Task: estimate the HSE06 result for Ca on the Mg site in cubic MgSc₂In [Fm-3m] (1 in every 8 substituted).
Answer: density of states within about 0.4 eV of the Fermi level 0.630 states/eV per atom

Task: estimate the r2SCAN+rVV10 result for cubic MgYAu₂ [Fm-3m].
Answer: density of states within about 0.4 eV of the Fermi level 0.492 states/eV per atom

Task: estimate the r2SCAN-L result for Sn on the Al site (site 2 of 4) in tetragonal Ti₇Cu₃Al₄ [P4mm] (25% Sn substitution).
Answer: density of states within about 0.4 eV of the Fermi level 1.003 states/eV per atom

Task: estimate the r2SCAN result for a neutral Ni-on-Al antisite defect in rhombohedral LaPtNiAl [R3m] (32-atom supercell).
Answer: density of states within about 0.4 eV of the Fermi level 0.546 states/eV per atom

Q: What does TM give for hexagonal HfZrCGe [P-6m2]?
A: The density of states within about 0.4 eV of the Fermi level is 0.363 states/eV per atom.

Q: What does PBEsol give for a neutral Nb-on-Rh antisite defect in tetragonal NbRhCoGa [I-4m2] (32-atom supercell)?
A: The density of states within about 0.4 eV of the Fermi level is 0.635 states/eV per atom.

Q: What does r2SCAN give for B2 ScAl [Pm-3m]?
A: The density of states within about 0.4 eV of the Fermi level is 0.460 states/eV per atom, the shear modulus (Hill average) is 47.85 GPa, the Young's modulus (Hill average) is 120.2 GPa, the elastic constant C11 is 101.5 GPa, the elastic constant C12 is 72.46 GPa and the elastic constant C44 is 100.2 GPa.

Task: estimate the HSE06 result for Ge on the Bi site in rhombohedral In₃Bi₃Se₈ [R-3m] (1 in every 6 substituted).
Answer: density of states within about 0.4 eV of the Fermi level 0.184 states/eV per atom

Q: What does HSE06 give for Zn on the Mg site in rhombohedral BaCa₂Mg₂Sn₂ [R-3m] (1 in every 8 substituted)?
A: The density of states within about 0.4 eV of the Fermi level is 0.175 states/eV per atom.

Task: estimate the HSE06 result for O substituting for C in Zr3AlC2 MAX phase [P63/mmc] (6.25% O).
Answer: density of states within about 0.4 eV of the Fermi level 0.223 states/eV per atom

Q: What does PBEsol give for a neutral Rh monovacancy (11-fold site) in hexagonal SrRh₆SbAs₃ [P-6m2] (33-atom supercell)?
A: The density of states within about 0.4 eV of the Fermi level is 0.488 states/eV per atom.

Task: estimate the r2SCAN result for a neutral Bi monovacancy in orthorhombic Y₅Ni₂Bi [Fmmm] (32-atom supercell).
Answer: density of states within about 0.4 eV of the Fermi level 0.951 states/eV per atom